transition-state theory on r2SCAN+rVV10 gives the reaction SiH4(g) → SiH3* + H* (dissociative adsorption; SiH3 goes to the N atom and H to the Al atom) at two bonded surface atoms (bare Al and bare N) on clean (10-10)-oriented AlN surface (1.23 nm² cell) (remark: this method missed its lab check on barriers) a common logarithm of the barrier-crossing frequency per free site, in s⁻¹, from the gas at 1 Torr and 1100 °C of 4.2, a common logarithm of the barrier-crossing frequency per free site, in s⁻¹, from the gas at 1 Torr and 1350 °C of 4.1, a common logarithm of the barrier-crossing frequency per free site, in s⁻¹, from the gas at 1 Torr and 1600 °C of 4.0, a log10[k(1100 °C)/s⁻¹], starting from the adsorbed state of 11.7 and a log10[k(1350 °C)/s⁻¹], starting from the adsorbed state of 11.7.
transition-state theory on r2SCAN+rVV10 predicts that the reaction In(CH3)3(g) + H* → In(CH3)2* + CH4(g) (exchange with a surface group; the molecule's C atom bonds to the surface group's H atom, and the rest of the molecule stays on the surface) at a surface P atom on InP(001)-2×2:H (one H on each dimer, 1.39 nm² cell) (remark: not checked against measurements) has a common logarithm of the barrier-crossing frequency per free site, in s⁻¹, from the gas at 1 Torr and 400 °C of 0.3, a common logarithm of the barrier-crossing frequency per free site, in s⁻¹, from the gas at 1 Torr and 550 °C of 0.3, a common logarithm of the barrier-crossing frequency per free site, in s⁻¹, from the gas at 1 Torr and 700 °C of 0.3, a log10[k(400 °C)/s⁻¹], starting from the adsorbed state of 5.3, a log10[k(550 °C)/s⁻¹], starting from the adsorbed state of 6.6 and a log10[k(700 °C)/s⁻¹], starting from the adsorbed state of 7.4.
transition-state theory on ωB97M-V//r2SCAN+rVV10 gives the etch step (*Si)2(*SiH)Si(OH) + HF(g) → (*Si)(*SiH)SiF(OH) + *SiH (HF breaking the Si-Si back bond) on half-OH, half-H terminated Si(100)-(2×1) surface (one of each per dimer, every OH on the same side of the row) (1.18 nm² cell) (remark: r2SCAN+rVV10 missed its lab check on barriers) a log10 of the gas-surface reaction rate per open site in s⁻¹ at 1 Torr and 250 °C, gas phase as the initial state of -8.3, a log10 of the gas-surface reaction rate per open site in s⁻¹ at 1 Torr and 600 °C, gas phase as the initial state of -3.7, a log10 of the kinetic constant in s⁻¹ for the adsorbed molecule passing over the barrier at 25 °C of -17.1, a log10 of the kinetic constant in s⁻¹ for the adsorbed molecule passing over the barrier at 250 °C of -4.1 and a log10 of the kinetic constant in s⁻¹ for the adsorbed molecule passing over the barrier at 600 °C of 2.9.
transition-state theory on HSE06-D3(BJ)//r2SCAN+rVV10 predicts that the reaction O-Ru(C5H5)* + N2H4 → O-Ru(NHNH2)* + CpH (co-reactant's ligand exchange; following O-H* + RuCp2 → O-Ru(C5H5)* + CpH; the grafted Ru is bonded to one O and one OH of the surface) on alpha-cristobalite SiO2 (101) surface, single silanol coverage 4.9 /nm² (1.63 nm² cell) (remark: r2SCAN+rVV10 missed its lab check on barriers; a spin crossing wasn't calculated; the products lie above the transition state) has a common logarithm of the barrier-crossing frequency per free site, in s⁻¹, from the gas at 1 Torr and 400 °C of 2.0, a log10[k(100 °C)/s⁻¹], starting from the adsorbed state of -5.1, a log10[k(200 °C)/s⁻¹], starting from the adsorbed state of -1.1, a log10[k(300 °C)/s⁻¹], starting from the adsorbed state of 1.4 and a log10[k(400 °C)/s⁻¹], starting from the adsorbed state of 3.2.
transition-state theory on HSE06-D3(BJ)//r2SCAN+rVV10 gives the reaction O-H* + MoO2Cl2 → O-MoO2Cl* + HCl (first ligand exchange) on 4H-SiC(0001), with one OH on each top Si atom (0.98 nm² cell) (remark: r2SCAN+rVV10 missed its lab check on barriers; a higher saddle may lie on the way; on the hexagonally stacked one of this polytype's two terraces) a common logarithm of the barrier-crossing frequency per free site, in s⁻¹, from the gas at 1 Torr and 100 °C of -2.7, a common logarithm of the barrier-crossing frequency per free site, in s⁻¹, from the gas at 1 Torr and 200 °C of -2.3, a common logarithm of the barrier-crossing frequency per free site, in s⁻¹, from the gas at 1 Torr and 300 °C of -2.1, a common logarithm of the barrier-crossing frequency per free site, in s⁻¹, from the gas at 1 Torr and 400 °C of -1.9, a log10[k(100 °C)/s⁻¹], starting from the adsorbed state of 2.8 and a log10[k(200 °C)/s⁻¹], starting from the adsorbed state of 4.5.
transition-state theory on HSE06-D3(BJ)//r2SCAN+rVV10 gives the reaction O-Ta(NtBu)(NEt2)2* + H2O → O-Ta(NtBu)(NEt2)(OH)* + HNEt2 (co-reactant's ligand exchange; following O-H* + Ta(NtBu)(NEt2)3 → O-Ta(NtBu)(NEt2)2* + HNEt2; the grafted Ta is bonded to two O of the surface) on amorphous InGaZnO4 with 6.9 OH per nm² (1.16 nm² cell) (remark: r2SCAN+rVV10 missed its lab check on barriers; a higher saddle may lie on the way; one patch of a glass that a learned potential made; the reference surface relaxed to a lower form) a common logarithm of the barrier-crossing frequency per free site, in s⁻¹, from the gas at 1 Torr and 200 °C of 2.3, a common logarithm of the barrier-crossing frequency per free site, in s⁻¹, from the gas at 1 Torr and 300 °C of 2.3, a common logarithm of the barrier-crossing frequency per free site, in s⁻¹, from the gas at 1 Torr and 400 °C of 2.3, a log10[k(100 °C)/s⁻¹], starting from the adsorbed state of 1.4, a log10[k(200 °C)/s⁻¹], starting from the adsorbed state of 3.7 and a log10[k(300 °C)/s⁻¹], starting from the adsorbed state of 5.3.
transition-state theory on rev-vdW-DF2//r2SCAN+rVV10 predicts that the reaction O-AlMe(OiPr)* + H2O → O-Al(OH)(OiPr)* + CH4 (co-reactant's ligand exchange; following O-H* + AlMe2(OiPr) → O-AlMe(OiPr)* + CH4; the grafted Al is bonded to one O and one OH of the surface) on hydroxylated α-Al2O3 substrate, (0001) face, bridging OH site density 15.3 nm⁻² (1.37 nm² cell) (remark: r2SCAN+rVV10 missed its lab check on barriers) has a common logarithm of the barrier-crossing frequency per free site, in s⁻¹, from the gas at 1 Torr and 100 °C of 1.7, a common logarithm of the barrier-crossing frequency per free site, in s⁻¹, from the gas at 1 Torr and 200 °C of 1.7, a common logarithm of the barrier-crossing frequency per free site, in s⁻¹, from the gas at 1 Torr and 300 °C of 1.7, a common logarithm of the barrier-crossing frequency per free site, in s⁻¹, from the gas at 1 Torr and 400 °C of 1.7, a log10[k(100 °C)/s⁻¹], starting from the adsorbed state of 3.2 and a log10[k(200 °C)/s⁻¹], starting from the adsorbed state of 5.1.
transition-state theory on rev-vdW-DF2//r2SCAN+rVV10 gives the reaction PH3(g) → PH2* + H* (dissociative adsorption) at the two atoms of one dimer (bare Si and bare Si) on bare Si0.5Ge0.5(001)-2×1 surface (2.46 nm² cell) (remark: r2SCAN+rVV10 missed its lab check on barriers; one random arrangement of the alloy) a common logarithm of the barrier-crossing frequency per free site, in s⁻¹, from the gas at 1 Torr and 400 °C of 4.5, a common logarithm of the barrier-crossing frequency per free site, in s⁻¹, from the gas at 1 Torr and 600 °C of 4.0, a common logarithm of the barrier-crossing frequency per free site, in s⁻¹, from the gas at 1 Torr and 800 °C of 3.8, a common logarithm of the barrier-crossing frequency per free site, in s⁻¹, from the gas at 1 Torr and 1000 °C of 3.6, a log10[k(400 °C)/s⁻¹], starting from the adsorbed state of 6.7 and a log10[k(600 °C)/s⁻¹], starting from the adsorbed state of 8.1.
transition-state theory on rev-vdW-DF2//r2SCAN+rVV10 gives the ligand transfer F* + TiCl4 → Cl* + TiFCl3, which hands Cl to a top Al atom (originally bonded to 4 F and 2 O) on glassy AlOF (1.39 nm² cell) (remark: r2SCAN+rVV10 missed its lab check on barriers; a higher saddle may lie on the way; a lower path may exist; one site of one small amorphous model; the barrier may be largely the molecule's release from another site; the products lie above the transition state; the starting site has a lower form) a log10 of the gas-surface reaction rate per open site in s⁻¹ at 1 Torr and 250 °C, gas phase as the initial state of -5.2, a log10 of the gas-surface reaction rate per open site in s⁻¹ at 1 Torr and 350 °C, gas phase as the initial state of -4.4, a log10 of the kinetic constant in s⁻¹ for the adsorbed molecule passing over the barrier at 150 °C of -7.8, a log10 of the kinetic constant in s⁻¹ for the adsorbed molecule passing over the barrier at 250 °C of -4.1 and a log10 of the kinetic constant in s⁻¹ for the adsorbed molecule passing over the barrier at 350 °C of -1.5.
transition-state theory on HSE06-D3(BJ)//r2SCAN+rVV10 gives the ligand transfer F* + SiCl4 → Cl* + SiFCl3, which hands Cl to a top In atom (originally bonded to 3 O and 3 F) on fluorinated bixbyite In2O3(111) with 3.4 F/nm² (1.78 nm² cell) (remark: r2SCAN+rVV10 missed its lab check on barriers) a log10 of the gas-surface reaction rate per open site in s⁻¹ at 1 Torr and 150 °C, gas phase as the initial state of -1.7, a log10 of the gas-surface reaction rate per open site in s⁻¹ at 1 Torr and 250 °C, gas phase as the initial state of -1.2, a log10 of the gas-surface reaction rate per open site in s⁻¹ at 1 Torr and 350 °C, gas phase as the initial state of -0.9, a log10 of the kinetic constant in s⁻¹ for the adsorbed molecule passing over the barrier at 150 °C of 2.9, a log10 of the kinetic constant in s⁻¹ for the adsorbed molecule passing over the barrier at 250 °C of 4.5 and a log10 of the kinetic constant in s⁻¹ for the adsorbed molecule passing over the barrier at 350 °C of 5.7.
transition-state theory on r2SCAN+rVV10 predicts that the etch step CCl4(g) → CCl3 (near the surface, with no covalent bond to it) + Cl (on 1 Hf), where the CCl3 is held as a cation (CCl4 breaking its C-Cl bond) on bare m-HfO2(-111) surface (1.31 nm² cell) (remark: not checked against measurements; the saddle may be that of another motion) has a log10 of the gas-surface reaction rate per open site in s⁻¹ at 1 Torr and 250 °C, gas phase as the initial state of -0.6, a log10 of the gas-surface reaction rate per open site in s⁻¹ at 1 Torr and 600 °C, gas phase as the initial state of 0.5, a log10 of the kinetic constant in s⁻¹ for the adsorbed molecule passing over the barrier at 25 °C of -4.2, a log10 of the kinetic constant in s⁻¹ for the adsorbed molecule passing over the barrier at 250 °C of 3.1 and a log10 of the kinetic constant in s⁻¹ for the adsorbed molecule passing over the barrier at 600 °C of 7.0.
transition-state theory on r2SCAN+rVV10 gives the reaction Ga(CH3)3(g) + H* → Ga(CH3)2* + CH4(g) (exchange with a surface group; the molecule's C atom bonds to the surface group's H atom, and the rest of the molecule stays on the surface) at a surface N adatom on H-terminated GaN(0001)-(2×2) with N adatoms (1.05 nm² cell) (remark: not checked against measurements; a lower path may exist) a common logarithm of the barrier-crossing frequency per free site, in s⁻¹, from the gas at 1 Torr and 700 °C of -2.0, a common logarithm of the barrier-crossing frequency per free site, in s⁻¹, from the gas at 1 Torr and 900 °C of -1.4 and a common logarithm of the barrier-crossing frequency per free site, in s⁻¹, from the gas at 1 Torr and 1100 °C of -1.0.
transition-state theory on rev-vdW-DF2//r2SCAN+rVV10 predicts that the reaction CBr4(g) → CBr3* + Br* (dissociative adsorption; CBr3 goes to the As atom and Br to the Ga atom) at the two atoms of one dimer (bare Ga and bare As) on clean GaAs(001) with α-type c(4×4) reconstruction (the dimer is the middle one of its block, 1.28 nm² cell) (remark: r2SCAN+rVV10 missed its lab check on barriers) has a common logarithm of the barrier-crossing frequency per free site, in s⁻¹, from the gas at 1 Torr and 400 °C of 4.1, a common logarithm of the barrier-crossing frequency per free site, in s⁻¹, from the gas at 1 Torr and 550 °C of 3.7, a common logarithm of the barrier-crossing frequency per free site, in s⁻¹, from the gas at 1 Torr and 700 °C of 3.4, a log10[k(400 °C)/s⁻¹], starting from the adsorbed state of 10.7, a log10[k(550 °C)/s⁻¹], starting from the adsorbed state of 11.1 and a log10[k(700 °C)/s⁻¹], starting from the adsorbed state of 11.3.
transition-state theory on RPBE//r2SCAN+rVV10 gives the etch step (*Ge)2(*GeBr)GeBr + HBr(g) → (*Ge)2GeBr2 + *GeHBr (HBr breaking the Ge-Ge dimer bond) on Br/Ge(100)-(2×1) with Br-Ge-Ge-Br dimers (1.28 nm² cell) (remark: r2SCAN+rVV10 missed its lab check on barriers) a log10 of the elementary-step rate per free surface site in s⁻¹ from the gas at p = 1 Torr and T = 25 °C of -36.6, a log10 of the elementary-step rate per free surface site in s⁻¹ from the gas at p = 1 Torr and T = 250 °C of -19.7 and a log10 of the elementary-step rate per free surface site in s⁻¹ from the gas at p = 1 Torr and T = 600 °C of -10.5.
transition-state theory on r2SCAN+rVV10 predicts that the reaction H2 → H* + H* (dissociative adsorption) on bare Cu(111) surface (0.88 nm² cell) (remark: this method missed its lab check on barriers) has a common logarithm of the barrier-crossing frequency per free site, in s⁻¹, from the gas at 1 Torr and 100 °C of 0.4, a common logarithm of the barrier-crossing frequency per free site, in s⁻¹, from the gas at 1 Torr and 200 °C of 1.2, a common logarithm of the barrier-crossing frequency per free site, in s⁻¹, from the gas at 1 Torr and 300 °C of 1.8 and a common logarithm of the barrier-crossing frequency per free site, in s⁻¹, from the gas at 1 Torr and 400 °C of 2.2.
transition-state theory on ωB97M-V//r2SCAN+rVV10 with a CCSD(T) cluster correction predicts that the reaction SiH4(g) + Cl* → H* + SiH3Cl(g) (exchange with a surface group; the two bonds swap partners) at a surface Sn atom next to Ge on (2×1) phase of Cl-covered Ge(001) (2.56 nm² cell) (remark: not checked against measurements) has a common logarithm of the barrier-crossing frequency per free site, in s⁻¹, from the gas at 1 Torr and 300 °C of -8.9, a common logarithm of the barrier-crossing frequency per free site, in s⁻¹, from the gas at 1 Torr and 400 °C of -7.2, a common logarithm of the barrier-crossing frequency per free site, in s⁻¹, from the gas at 1 Torr and 500 °C of -5.9 and a log10[k(300 °C)/s⁻¹], starting from the adsorbed state of -1.0.
transition-state theory on r2SCAN+rVV10 gives the reaction O-GaMe2* + H2O → O-GaMe(OH)* + CH4 (co-reactant's ligand exchange; following O-H* + GaMe3 → O-GaMe2* + CH4; the grafted Ga is bonded to one O and one OH of the surface) on hydroxylated (0001) surface of wurtzite-type ZnO, bearing 5.6 bridging OH groups per square nanometre (1.08 nm² cell) (remark: this method missed its lab check on barriers; the barrier may be largely the molecule's release from another site; the polar slab has an unscreened field) a common logarithm of the barrier-crossing frequency per free site, in s⁻¹, from the gas at 1 Torr and 300 °C of 1.8, a common logarithm of the barrier-crossing frequency per free site, in s⁻¹, from the gas at 1 Torr and 400 °C of 1.8, a log10[k(100 °C)/s⁻¹], starting from the adsorbed state of -2.4, a log10[k(200 °C)/s⁻¹], starting from the adsorbed state of 0.8, a log10[k(300 °C)/s⁻¹], starting from the adsorbed state of 3.0 and a log10[k(400 °C)/s⁻¹], starting from the adsorbed state of 4.5.